Computed values

compound & case & method & remark & lowest-formation-energy charge state at the VBM of monoclinic ZrO$_2$ [e] & stable charge state at E$_F$ = E$_{CBM}$ of monoclinic ZrO$_2$ [e] \\
\hline
O vacancy near the interface of monoclinic ZrO$_2$(001) on amorphous SiO$_2$ & 3.5 Å into the amorphous SiO2 from interface 2, at a site bonded to 2 Si & TASK & one site in one model; shallow levels aren't counted; a nearby site is lower; a lower state of another sort isn't counted; includes a wider rearrangement of the stack & 2 & 0.00 \\